## Ca4SOF4 [C2/m, #12]
DFT (PBEsol) results
lowest zone-center optical phonon frequency (negative if imaginary): 35.58 cm^-1
ε_∞ (isotropic average): 3.205
isotropically averaged refractive index n(λ → ∞): 1.790

## TaNiSi [C2/m, #12]
HSE06 hybrid DFT results
V/N: 13.3 Å3/atom

## MgTiN2 [I41/amd, #141]
HSE06 hybrid DFT results
formation energy: -1.41 eV/atom

## V3RuN [Pm-3m, #221]
r2SCAN meta-GGA results
density of states within about 0.2 eV of the Fermi energy: 0.827 states/eV per atom

## Ta6O [C2/m, #12], at 5 GPa
r2SCAN meta-GGA results
density of states within about 0.2 eV of the Fermi energy: 0.480 states/eV per atom

## Zr2BiSb [R3m, #160], -2.25% [0001] uniaxial strain, lateral dimensions fixed
r2SCAN meta-GGA results
remark: without LO-TO splitting
highest-frequency Γ mode without LO–TO splitting: 222 cm^-1

## Sc2Pt4ZnCd [Cmmm, #65]
HSE06 hybrid DFT results
density of states within about 0.4 eV of the Fermi energy: 0.265 states/eV per atom
polycrystalline shear modulus in the Voigt-Reuss-Hill approximation: 75.62 GPa
isotropic Young's modulus in the Voigt–Reuss–Hill (VRH) scheme: 196.5 GPa
max. Γ phonon freq. (computed cell): 288.4 cm^-1
mixing energy relative to ScPt2Zn and ScPt2Cd in the I4/mmm structure: 7.883 meV atom⁻¹
Hill-averaged Poisson ratio: 0.299

## Ga2SeTe2 [Imm2, #44], +3% isotropic strain within the (001) plane
DFT-LDA results
elastic strain energy: 9.680 meV atom⁻¹
mean in-plane stress σ_∥ (positive = tensile): 1.833 GPa

## In2AlP2N [Cm, #8]
PET-OMat-S (machine-learned potential) results
lowest zone-center optical phonon frequency (negative if imaginary): 80.16 cm^-1
κ_l,avg (300 K): 20.54 W/m·K
lattice thermal conductivity (κ_xx + κ_yy + κ_zz)/3 at 300 K with one isotope per element: 20.60 W/m·K

## BiInO3 [Pna21, #33], -1.2% isotropic strain within the (001) plane
AM05 results
theoretical lowest direct band-gap energy E_dir: 3.149 eV

## AsSeBr [P3m1]
rev-vdW-DF2 results
V/N: 25.8 Å3/atom

## Sr2PdAuN [P4/mmm, #123]
MS-B86bl results
density of states within about 0.2 eV of the Fermi energy: 0.273 states/eV per atom

## Pb2ZnS3 [Immm, #71], with the lattice vectors of Pb2CdS3
HISS results
theoretical lowest direct band-gap energy E_dir: 1.905 eV

## Pd2AuIn [P4/mmm, #123]
r2SCAN meta-GGA results
Debye temperature (elastic): 272.2 K

## Ti2TaW5 [C2/m, #12]
EAM (force field) results
remark: without LO-TO splitting
highest-frequency Γ mode without LO–TO splitting: 291 cm^-1

## Ca2SnS3 [P-3m1, #164]
PET-MAD-S 1.6 (machine-learned potential) results
bulk modulus K: 59 GPa

## InGa2PSb2 [I-4m2, #119]
PET-OMat-S (machine-learned potential) results
κ_l,avg (300 K): 7.218 W/m·K
lattice thermal conductivity perpendicular to the c axis at 300 K: 8.123 W/m·K
c-axis lattice thermal conductivity at 300 K: 5.409 W/m·K
lattice thermal conductivity (κ_xx + κ_yy + κ_zz)/3 at 300 K with one isotope per element: 7.275 W/m·K

## LiCa2AgBr6 [R3]
PET-OMat-S (machine-learned potential) results
lowest zone-center optical phonon frequency (negative if imaginary): 37.99 cm^-1

## K2TlVSe4 [I-42m], -2% uniaxial strain along [001]
r2SCAN meta-GGA results
V/N: 30.2 Å3/atom

## CuHg2AlSe2S2 [Fmm2, #42]
DFT-LDA results
remark: doubtful: it includes the strain energy of another functional's geometry
mixing energy relative to CuHg2AlS4 and CuHg2AlSe4 in the I-42m structure: 6.744 meV atom⁻¹

## FeB [P-6m2, #187], +1.5% isotropic strain within the (11-20) plane
PET-OMAD-S (machine-learned potential) results
elastic strain energy: 5.085 meV atom⁻¹
mean in-plane stress σ_∥ (positive = tensile): 7.149 GPa

## InGaAl4P2As4 [Cm], +3% biaxial strain in the (100) plane
r2SCAN meta-GGA results
lowest zone-center optical phonon frequency (negative if imaginary): 73.40 cm^-1
ε_∞ (isotropic average): 9.079
isotropically averaged refractive index n(λ → ∞): 3.013

## Ge4I3Br5 [Cm, #8]
rVV10 results
V/N: 32.6 Å3/atom

## Ta2O5 [Pmmn], -1.6% biaxial strain in the (100) plane
DD-r²SCANH results
theoretical bandgap energy: 4.29 eV
expt.: Ta2O5 (phase not stated): band gap = 4.0 eV (n-type)